Simulation summary

We ran PET-OMat-S (machine-learned potential) on Hf2 Mo1 O8 Zr1 (Pmm2, No. 25) and found that its K0 is 175 GPa. We ran r2SCAN on Au (Fm-3m) (at 2 GPa) and found that its DOS near EF (about ±0.2 eV) is 0.267 states/eV per atom and its Fermi velocity averaged over the Fermi surface is 14.22 10⁵ m/s.